RuRh3 (Cmmm) / optB86b-vdW / density of states within about 0.2 eV of the Fermi level 1.228 states/eV per atom / mean Fermi velocity 4.882 10⁵ m/s
MgCoB (P4/nmm) / HSE06 / density of states within about 0.2 eV of the Fermi level 0.155 states/eV per atom
RbCsPb2As2 (C2/m) / LDA / density of states within about 0.2 eV of the Fermi level 0.036 states/eV per atom / shear modulus (Hill average) 15.85 GPa / Young's modulus (Hill average) 40.41 GPa / elastic constant C11 56.76 GPa / elastic constant C12 17.26 GPa / elastic constant C13 20.35 GPa
Zr2Mo2CN3 (Cmmm), on the lattice of Zr2Nb2CN3 / PBEsol / density of states within about 0.2 eV of the Fermi level 0.523 states/eV per atom
TiTaW4 (Cmmm) / HSE06 / density of states within about 0.2 eV of the Fermi level 0.559 states/eV per atom
TaNb3Mo4 (Pmmm) / WC / density of states within about 0.2 eV of the Fermi level 0.609 states/eV per atom
ordered Pt2Ge0.5Si0.5 (P4/mmm) / r2SCAN / density of states within about 0.2 eV of the Fermi level 0.254 states/eV per atom / Drude plasma energy (mean over directions) 7.159 eV / Drude plasma energy (in the basal plane) 5.936 eV / Drude plasma energy (along c) 9.125 eV / resistivity times mean free path, ρλ (mean over directions) 11.49 10⁻¹⁶ Ω m² / resistivity times mean free path, ρλ (in the basal plane) 17.78 10⁻¹⁶ Ω m²
GaPbS (R-3m) / optB88-vdW / density of states within about 0.2 eV of the Fermi level 0.583 states/eV per atom
ScRu3B2 (P6/mmm) / optB88-vdW / density of states within about 0.2 eV of the Fermi level 0.612 states/eV per atom
Sn6CSi3 (R3m) / LDA / density of states within about 0.2 eV of the Fermi level 0.324 states/eV per atom
Zr6In2N (Fm-3m), on the lattice of Ti6In2N / PBEsol / density of states within about 0.2 eV of the Fermi level 0.832 states/eV per atom
CaYSeS (R3m) / HSE06 / density of states within about 0.2 eV of the Fermi level 0.305 states/eV per atom / mean Fermi velocity 6.926 10⁵ m/s / shear modulus (Hill average) 47.04 GPa / Young's modulus (Hill average) 115.8 GPa / elastic constant C11 132.3 GPa / elastic constant C12 34.40 GPa
Ca2PbSb2 (Immm) / optB86b-vdW / density of states within about 0.2 eV of the Fermi level 0.382 states/eV per atom
HfVSe2Te2 (P-6m2) / BEEF-vdW / density of states within about 0.2 eV of the Fermi level 0.480 states/eV per atom / spin polarisation near the Fermi level 30.45 % / elastic constant C11 1.51 GPa / elastic constant C12 86.57 GPa / elastic constant C13 7.09 GPa / elastic constant C33 20.71 GPa
MoTaC2 (P3m1) / PBEsol / density of states within about 0.2 eV of the Fermi level 0.442 states/eV per atom
GaAl2N2P (P3m1), -1.5% uniaxial strain along [11-20] / SCAN / density of states within about 0.2 eV of the Fermi level 0.063 states/eV per atom
Nb3B2 (P4/mbm) / AM05 / density of states within about 0.2 eV of the Fermi level 0.283 states/eV per atom
Ti2Ge (P-62m) / r2SCAN / density of states within about 0.2 eV of the Fermi level 0.564 states/eV per atom
Hf2NbTiN4 (Pmm2) / PBEsol / density of states within about 0.2 eV of the Fermi level 0.351 states/eV per atom / shear modulus (Hill average) 165.3 GPa / Young's modulus (Hill average) 416.8 GPa / Poisson's ratio (Hill average) 0.261 / longitudinal speed of sound in a polycrystal 6.900 km/s / transverse speed of sound in a polycrystal 3.926 km/s
HfNi4Cu (F-43m), at the lattice parameters of TaNi4Cu / TM / density of states within about 0.2 eV of the Fermi level 0.583 states/eV per atom
PdNiSi2 (P4/mmm), at the lattice parameters of PdNiGa2 / WC / density of states within about 0.2 eV of the Fermi level 0.410 states/eV per atom / mean Fermi velocity 6.480 10⁵ m/s
Zr4Mo (C2/m) / vdW-DF-C09 / density of states within about 0.2 eV of the Fermi level 1.146 states/eV per atom
Mo2CuRh (P4/mmm) / BEEF-vdW / density of states within about 0.2 eV of the Fermi level 1.078 states/eV per atom / mean Fermi velocity 3.401 10⁵ m/s
MgIr3 (Imm2), at 12 GPa / optPBE-vdW / density of states within about 0.2 eV of the Fermi level 0.464 states/eV per atom / mean Fermi velocity 5.654 10⁵ m/s
merenskyite (palladium ditelluride), -0.75% uniaxial deformation along [0001] / AM05 / density of states within about 0.2 eV of the Fermi level 0.495 states/eV per atom / mean Fermi velocity 6.749 10⁵ m/s / energy relative to the unstrained cell 0.303 meV/atom / uniaxial stress, positive in tension -0.493 GPa
Zr2CoNi (P21/m), -1% equibiaxial strain in (001) / PBEsol / density of states within about 0.2 eV of the Fermi level 0.849 states/eV per atom / energy relative to the unstrained cell 1.703 meV/atom / mean in-plane stress, positive in tension -1.653 GPa
TiW2NbC2 (Pm) / r2SCAN+rVV10 / density of states within about 0.2 eV of the Fermi level 0.360 states/eV per atom
Sc2Co3Ga (R-3m), 10 GPa / optPBE-vdW / density of states within about 0.2 eV of the Fermi level 1.110 states/eV per atom
D022-MgAl3 / r2SCAN+rVV10 / density of states within about 0.2 eV of the Fermi level 0.356 states/eV per atom / mean Fermi velocity 12.82 10⁵ m/s
TaSn2S2Se4 (P3m1) / rVV10+SOC / density of states within about 0.2 eV of the Fermi level 0.324 states/eV per atom
TiW (Imma), at the lattice parameters of TiV / PBEsol / density of states within about 0.2 eV of the Fermi level 1.115 states/eV per atom / mean Fermi velocity 3.995 10⁵ m/s / Drude plasma energy (mean over directions) 6.201 eV / resistivity times mean free path, ρλ (mean over directions) 6.143 10⁻¹⁶ Ω m²
Co2RuSi2 (I4/mmm), +1% equibiaxial strain in (001) / PBEsol / density of states within about 0.2 eV of the Fermi level 1.271 states/eV per atom / energy relative to the unstrained cell 1.562 meV/atom / mean in-plane stress, positive in tension 1.947 GPa